DFT results

In2GaAl3Sb6 (space group P-4m2) was studied in PET-OMAD-S+D3(BJ) (machine-learned potential), where its formation energy equals -0.01 eV per atom.
rhombohedral ordered Sc0.4In0.4Al0.2N (space group R3m, No. 160) (on the lattice of Sc2Ga2AlN5) was studied in PBEsol, where its lowest optical phonon at the zone centre (negative if imaginary) equals 108.2 cm⁻¹, its mean electronic relative permittivity equals 8.012, its long-wavelength refractive index (mean over directions) equals 2.831 and its birefringence (extraordinary less ordinary index) equals -0.070.
Within PBEsol, hexagonal CoPd5 (space group P-62m, No. 189) is found to have a density of states within about 0.2 eV of the Fermi level of 1.373 states/eV per atom, a spin polarisation near the Fermi level of -71.65 %, a shear modulus (Hill average) of 59.06 GPa, a Young's modulus (Hill average) of 161.6 GPa, an elastic constant C11 of 303.6 GPa and an elastic constant C12 of 162.6 GPa.
Within r²SCAN, Ti3GeO8 (space group P-4m2) is found to have a density of 4.249 g/cm³, a mean distance to the nearest neighbour of 1.908 Å, a lattice constant a of 3.736 Å, a lattice constant c of 9.636 Å and a mean distance from the Ti site to its 6 nearest neighbours of 1.949 Å.
Within HSE06, zinc-blende CdTe (space group F-43m) (+1.5% shear strain between [110] and [001]) is found to have a theoretical band gap of 1.48 eV. Experiment gives unstrained CdTe (F-43m) a band gap of 1.56 eV (bulk).
tetragonal AgInTe2 (space group I-42m, No. 121) (-0.5% biaxial strain in the (110) plane) was studied in r²SCAN, where its static dielectric constant equals 11.5. Experiment gives unstrained AgInTe2 (I-42d) a static permittivity of 8.1 (300 K, E perpendicular to [111]).
rock-salt TiC (-1% uniaxial strain along [111]) was studied in GFN1-xTB (tight binding), where its lowest optical phonon at the zone centre (negative if imaginary) equals 382.2 cm⁻¹.
Within HSE06, HgCd2Se3 (space group Cc) is found to have a theoretical band gap of 0.92 eV.
Within PBEsol, monoclinic InSbF6 (space group C2/m, No. 12) is found to have a volume of 18.3 Å³ per atom.
tetragonal Co2NiAl3 (space group P4/mmm, No. 123) was studied in r²SCAN, where its lattice constant a equals 2.831 Å, its lattice constant c equals 8.551 Å, its density equals 6.239 g/cm³, its mean distance to the nearest neighbour equals 2.452 Å and its mean distance from Al to its 8 nearest neighbours equals 2.457 Å.
tetragonal ordered BeZn0.5Hg0.5S2 (space group P-42m, No. 111) (-0.5% biaxial strain in the (001) plane) was studied in PET-OMAD-S (machine-learned potential), where its volume equals 17.7 Å³ per atom.
Within PBEsol, monoclinic CdSnSe2 (space group C2/m, No. 12) is found to have a volume of 24.2 Å³ per atom.